In the lab, bulk HfO2 (monoclinic, P21/c) shows a band gap of 5.8 eV. With HSE06@PBE, we obtain for tetragonal hafnia (100) (film 12.6 angstroms in thickness) a theoretical band gap E_g of 5.23 eV.

Calculations on a nanosheet of 2H β-gallium(II) selenide (number of layers: 2) with LDA yield an energy of cleavage of 0.14 J m-2.

With HSE06, we obtain for ordered Ga0.2Al0.8As (100) (#82) (film 9.0 angstroms in thickness) a theoretical lowest direct bandgap of 1.082 eV.

Calculations on Si6CSn2Ge3 (Cm) with r2SCAN (remark: doubtful: it includes the strain energy of another functional's geometry) yield a heat of formation of 0.28 eV/atom.

Calculations on WNbSe3Te (#6) with PBE+D3(BJ) yield a lattice parameter a of 5.885 Å, a b-axis length of 3.371 Å, a unit cell dimension c of 13.07 Å and a conventional-cell β of 90.21 degrees.

With r2SCANh, we obtain for TiHf2SiO8 (#119) a theoretical band gap E_g of 5.30 eV.

With PET-OMAD-S (machine-learned potential), we obtain for a neutral copper antisite on the aluminum site in intermetallic Al2Cu (#164) (supercell size: 27 atoms, chemical potential limit: Cu-rich) an energy of formation of -0.29 eV.

With LDA, we obtain for arsenic incorporated on the sulfur sublattice (site 1 of 2) in Zn3S2Se (#4) (1 out of 8) (remark: doubtful: it includes the strain energy of another functional's geometry) a substitutional energy of 2.42 eV.

Calculations on a neutral hafnium antisite on the germanium site (site 2 of 2) in ZrHfGe2O8 (#82) (24-atom simulation cell) with PBE yield an average outward relaxation of the first-neighbor shell around the defect of 0.175 Å and a maximum host-atom displacement Δr_max of 0.182 Å.

With r2SCAN, we obtain for indium incorporated on the tin sublattice in rutile stannic oxide (#136) (1 out of 8) (remark: doubtful: it includes the strain energy of another functional's geometry) a substitutional energy of 2.61 eV.

Calculations on a nanosheet of Bi2Sb2SeTe5 (#8) (number of layers: 1) with SevenNet-l3i5+D3(BJ) (machine-learned potential) yield an energy of cleavage of 0.43 J m-2.

Calculations on intermetallic Li2AgAl (110) (#216) (film 11.0 angstroms in thickness) with rSCAN (remark: doubtful: it includes the strain energy of another functional's geometry) yield a γ_surf of 0.90 J m-2.

With PBEsol, we obtain for ZrWN2 (P-6) a lattice parameter a of 5.212 Å, a unit cell dimension c of 5.840 Å, a ρ_calc of 10.99 g cm⁻³, an average nearest-neighbour interatomic distance of 2.114 Å and a mean bond length at the Zr site for 3-fold coordination of 2.150 Å.

With PBE, we obtain for a neutral Ge-on-Si antisite (next to 1 Ge and 3 Si) in Si2GeSn (P3m1) (36-atom cell, from the pure elements) an energy of formation of -0.09 eV.

Calculations on a nanosheet of Sn2Ge2S3Te (#6) (number of layers: 1) with rev-vdW-DF2 yield a harmonic average of the effective mass of holes over crystal directions of 0.796 m_e.

With PET-OMat-S (machine-learned potential), we obtain for monoclinic cobalt diarsenide (010) (film 11.6 angstroms in thickness) a γ_surf of 1.08 J m-2.